When ScSeCl (P4<sub>2</sub>/mmc, No. 131) is calculated with r2SCAN+rVV10 shifted to the HSE06 gap, the refractive index at 589 nm (across c) is 2.38 and the refractive index at 589 nm (along c) is 2.81.
We ran r²SCAN on PrZn<sub>2</sub> (Imma, No. 74) and found that its unscreened plasma energy of free electrons is 3.84 eV, its least unscreened plasma energy over polarisations is 3.71 eV, its lowest plasmon is 12.53 eV, its plasmonic quality −ε1/ε2 at 633 nm is 0.27, its sunlight absorbed by an opaque piece is 40 % and its daylight through a 10 nm film is 30 %.